DFT results

crystal & symmetry & case & theory & refractive index at 193 nm (for photon energies below the direct gap) & birefringence at 193 nm (if below the direct band gap) \\
\hline
elpasolite Cs2KAlF6 & No. 225 & gap: HSE06, wavelength: 193, thickness: 500 & r2SCAN with independent particles and HSE06's gap, at 193 nm & 1.56 & 0.000 \\